DFT results

Within DFT (r2SCAN), LiLaTiO4 (P4/nmm) is found to have a high-frequency dielectric constant of 4.57, a lattice contribution to the static dielectric constant of 20.1, an index of refraction (n) of 2.14, a birefringence of 0.078, a below-bandgap Fresnel reflectance of 0.132 and an electronic dipole polarizability of 11.1 Å³ per formula unit.
Within DFT (r2SCAN), L12-ordered Pt3Co is found to have a vibrational free energy at 50 K of 25 meV per atom, a vibrational free energy at 100 K of 20 meV per atom, a vibrational free energy at 200 K of -2 meV per atom, a vibrational free energy at 298 K of -36 meV per atom, a vibrational free energy at 600 K of -183 meV per atom and a vibrational free energy at 1000 K of -437 meV per atom.
Within r2SCAN+U, Cr2O3 (R-3c) (at 300 K) is found to have a frequency at which the normalised accumulated lattice thermal conductivity for 100 nm crystallites reaches 50% of 172 cm⁻¹ and a frequency at which the normalised accumulated lattice thermal conductivity for 100 nm crystallites reaches 90% of 325 cm⁻¹.
Within DFT (r2SCAN), CsB3H8 (Cmcm) is found to have a ν of the strongest IR band of 2505 cm⁻¹, an absolute infrared intensity of the most intense band of 583 km/mol, a total infrared intensity of 2659 km/mol and a highest LO frequency of the IR-active modes of 2567 cm⁻¹.
Experimentally, La6Ge3S14 (Dy6Ge2.5S14 type, P63) has a density of 4.6 g/cm³ (X-ray density). La6Ge3S14 (P3, No. 143) was studied in DFT (r2SCAN), where its E_hull equals 4 meV per atom, its crystal binding energy relative to isolated atoms equals 5.14 eV atom⁻¹ and its mass density equals 4.51 g/cm3.
Within DFT (r2SCAN), Pd5B2 (C2/c, No. 15) is found to have an avg. on-site spring constant k of Pd of 154 N/m and an avg. on-site spring constant k of B of 109 N/m.
AlGaCu2Se4 (I-4, No. 82) (600 K) was studied in DFT (r2SCAN), where its lattice thermal conductivity along the a axis within a single 100 nm grain equals 1.6 W m-1 K-1, its b-axis κph within one 100 nm crystallite equals 1.6 W m-1 K-1 and its intragrain lattice thermal conductivity along c for a grain size of 100 nm equals 1.5 W m-1 K-1.
ScZn2SbO6 (R3, No. 146) was studied in DFT (r2SCAN), where its rms displacement of Zn along c at 298 K equals 0.104 angstrom, its rms vibrational amplitude of zinc in a direction perpendicular to c at 298 K equals 0.075 angstrom, its rms displacement of Sc along c at 298 K equals 0.067 angstrom, its rms vibrational amplitude of scandium in a direction perpendicular to c at 298 K equals 0.064 angstrom, its rms displacement of Sb along c at 298 K equals 0.056 angstrom and its rms vibrational amplitude of antimony in a direction perpendicular to c at 298 K equals 0.053 angstrom.
Within r2SCAN+U, V2Si4O11 (P-1, No. 2) (300 K) is found to have a frequency ω at which the normalized cumulative κL reaches 50% of 66 cm⁻¹ and a frequency ω at which the normalized cumulative κL reaches 90% of 224 cm⁻¹.
Within HSE06 + spin-orbit coupling, holes in ThP2O7 (Pa-3) (remark: The holes are so heavy that they may hop rather than move in bands, which the calculation assumes) is found to have a thermopower at 300 K for a doping level of 1e+18 cm⁻³ of 782 μV/K, a thermopower at 300 K for a doping level of 1e+19 cm⁻³ of 583 μV/K, a thermopower at 300 K for a doping level of 1e+20 cm⁻³ of 385 μV/K and a thermopower at 300 K for a doping level of 1e+21 cm⁻³ of 184 μV/K.
NdRbO2 (R-3m, No. 166) (300 K) was studied in DFT (r2SCAN), where its lattice thermal conductivity κL in the a direction equals 6.9 W m-1 K-1, its lattice thermal conductivity along the b axis equals 6.9 W m-1 K-1 and its lattice thermal conductivity κl in the c direction equals 3.0 W m-1 K-1.
AlCuP2Se6 (R3, No. 146) was studied in r2SCAN+rVV10 and r2SCAN, where its Fröhlich α (electrons) equals 0.320, its electron-polaron binding energy Eb equals 9.3 meV, its electron-polaron mass m_pol equals 0.22 m_e and its average ħω_LO equals 29 meV.